IrH(PF3)3 adsorbed on Ir(111) already carrying 5.6 CO adsorbates per square nanometre, lateral cell area: 1.61 nm² by rev-vdW-DF2 -> shortest bond from adsorbate Ir to surface Ir 2.63 angstrom, shortest P–Ir bond length between adsorbate and surface 2.45 angstrom, shortest H–Ir bond length between adsorbate and surface 1.73 angstrom, longest Ir–P bond in the adsorbed species 2.35 angstrom, longest F–P bond in the adsorbed species 1.64 angstrom, d_Ir–H of the adsorbed species 1.95 angstrom